When Hf₂S₃Te [P3m1, no. 156] is calculated with PBE+D3(BJ) (remark: doubtful), the DOS within ~0.4 eV of E_F is 0.180 states/eV per atom.

We ran LDA on a neutral Al vacancy (site 1 of 2) in Ga2AlN3 [P3m1] (36-atom cell) and found that its total spin magnetic moment of the cell is 2.907 μ_B and its largest single-site spin moment (m_max) is 0.247 μ_B.